amorphous HfO2 with 6.7 OH per nm², reaction [C2H5O]* + Hf(MeCp)2Me(OMe) → Me* + [C2H5O]Hf(MeCp)2(OMe) (Hf(MeCp)2Me(OMe) = methoxo(methyl)bis(methylcyclopentadienyl)hafnium) at a full inhibitor layer of ethanol (bound by EtOH + OH* → C2H5O* + H2O; 5.9 per nm²), 1.19 nm² cell by ωB97M-V//r2SCAN+rVV10 (remark: not checked against measurements; one patch of a glass that a learned potential made) -> final-state energy with products adsorbed, relative to reactants at infinite separation -0.09 eV, net reaction energy with reactants and products at infinite separation 0.64 eV
α-cristobalite SiO2(101) with 4.9 single silanols per nm², reaction O-H* + Hf(MeCp)2Me(OMe) → O-Hf(MeCp)2Me* + MeOH (Hf(MeCp)2Me(OMe) = methoxo(methyl)bis(methylcyclopentadienyl)hafnium), 1.63 nm² cell by rev-vdW-DF2//r2SCAN+rVV10 (remark: r2SCAN+rVV10 missed its lab check on barriers) -> E$_{a}$ from the adsorbed state 0.35 eV, TS energy relative to separated reactants -0.65 eV
bare Cu(110), HfCl4 adsorbed on a full inhibitor layer of butanethiol (bound by BuSH → C4H9S* + ½ H2; 5.6 per nm²), 1.08 nm² cell, gas at 10 Pa by transition-state theory on optB88-vdW//r2SCAN+rVV10 (remark: not checked against measurements; with estimated vibrations) -> lg θ$_{eq}$ for molecular adsorption at 250 °C, with no reactions considered -9.1
tungsten (110) surface with an ordered (2×1) oxygen adlayer in three-fold hollows at half-monolayer coverage, reaction MoO2Cl2 → MoOCl2* + O*, 1.13 nm² periodic slab model by r2SCAN+rVV10 (remark: a structure isn't fully relaxed) -> d$_{TS}$(Mo–O) of the bond cleaved in the reaction 2.60 Å, lower bound on the saddle-point imaginary frequency 119 1/cm
bare Ru(0001), reaction Ru(tmm)(CO)3 → C7H5O3Ru* + H* (by C-H scission; Ru(tmm)(CO)3 = tricarbonyl(trimethylenemethane)ruthenium) at a full inhibitor layer of 1,3-diisopropylimidazol-2-ylidene (bound by IiPr → C9H15N2* + ½ H2; 1.9 per nm²), less one molecule per cell,, 1.57 nm² cell, gas at 10 Pa by transition-state theory on optB88-vdW//r2SCAN+rVV10 (remark: not checked against measurements; other bonds change too; with estimated vibrations) -> log10 of the rate constant from the adsorbed state in s⁻¹ at 250 °C 12.4
amorphous WO3 with 4.1 OH per nm² (a model of tungsten's native oxide), carrying the product of MoO2(acac)2 → MoO2(acac)* + acac*, reaction MoO2(acac)* + H2 → MoHO2* + Hacac, 1.46 nm² periodic slab model by rev-vdW-DF2//r2SCAN+rVV10 (remark: not checked against measurements; a structure isn't fully relaxed; one patch of a glass that a learned potential made; the precursor's own reaction is doubtful) -> net reaction energy with reactants and products at infinite separation 1.40 eV, desorption energy of the gaseous by-product 0.49 eV
model ruthenium native oxide, disordered RuO$_{2}$ on Ru(0001), OH density 3.8 per nm², reaction Zr(NMe2)4 → C8H23N4Zr* + H* (by C-H scission; Zr(NMe2)4 = tetrakis(dimethylamido)zirconium), 1.57 nm² periodic slab model by r2SCAN+rVV10 (remark: its electronic state is in doubt; one patch of a glass that a learned potential made) -> partial charge of the reacting Ru atom at the transition state from Bader analysis 1.06 e, partial charge of the reacting O atom at the transition state from Bader analysis -0.94 e, partial charge of the reacting C atom at the transition state from Bader analysis 0.39 e, partial charge of the reacting H atom at the transition state from Bader analysis 0.30 e
bare TiN(100), reaction [C2H6N]* + Mo(cht)(CO)3 → [C2H6N]Mo(cht)(CO)2* + CO (Mo(cht)(CO)3 = tricarbonyl(cycloheptatriene)molybdenum) at a full inhibitor layer of bis(dimethylamino)dimethylsilane (bound by SiMe2(NMe2)2 → SiC4H12N* + C2H6N*; 1.1 per nm²), less one molecule per cell,, 1.78 nm² cell by optB88-vdW//r2SCAN+rVV10 (remark: not checked against measurements; other bonds change too) -> final-state energy with products adsorbed, relative to reactants at infinite separation -0.38 eV, net reaction energy with reactants and products at infinite separation 0.58 eV
β-Si$_{3}$N$_{4}$(0001) with a mixed termination of Si-H at 6.0 nm⁻² and NH at 6.0 nm⁻², reaction Si-H* + HfCp(NMe2)3 → Si-Hf(C5H5)(NMe2)2* + HNMe2 (HfCp(NMe2)3 = (cyclopentadienyl)tris(dimethylamido)hafnium), 1.50 nm² periodic slab model by ωB97M-V//r2SCAN+rVV10 (remark: r2SCAN+rVV10 missed its lab check on barriers; a lower path may exist) -> E$_{a}$ from the adsorbed state 2.00 eV, TS energy relative to separated reactants 1.09 eV
amorphous MoO3 with 4.1 OH per nm² (a model of molybdenum's native oxide), carrying the product of O-H* + Ru(dmpd)2 → O-Ru(dmpd)* + Hdmpd, reaction Ru(dmpd)* + H2 → RuH(dmpd)* + H* (with that H on an atom that held the fragment), 1.46 nm² periodic slab model by HSE06-D3(BJ)//r2SCAN+rVV10 (remark: not checked against measurements; one patch of a glass that a learned potential made; the precursor's own reaction is doubtful) -> final-state energy with products adsorbed, relative to reactants at infinite separation -0.97 eV
clean molybdenum (110) surface, reaction MoF6 → MoF4* + F* + F* at a full inhibitor layer of butanethiol (bound by BuSH → C4H9S* + ½ H2; 5.9 per nm²), 1.54 nm² periodic slab model by optB88-vdW//r2SCAN+rVV10 (remark: not checked against measurements; the inhibitors move aside, over an unknown barrier) -> final-state energy with products adsorbed, relative to reactants at infinite separation -1.15 eV
clean cobalt (0001) surface, reaction Si(nPr)(OMe)3 → Si(nPr)(OMe)2* + OMe* (Si(nPr)(OMe)3 = trimethoxy(propyl)silane), 1.47 nm² periodic slab model by RPBE//r2SCAN+rVV10 (remark: r2SCAN+rVV10 missed its lab check on barriers; a higher saddle may lie on the way; a lower path may exist) -> E$_{a}$ from the adsorbed state 1.39 eV, TS energy relative to separated reactants 2.05 eV